Cs2Pb2Cl3IBr2 (space group No. 25) | MACE-MPA-0 (machine-learned potential) (remark: doubtful: the cell and its end members may not have kept one structure) | energy of mixing from Cs2Pb2Cl3Br3 and Cs2Pb2Cl3I3 in the Pmmm structure 6.085 meV/atom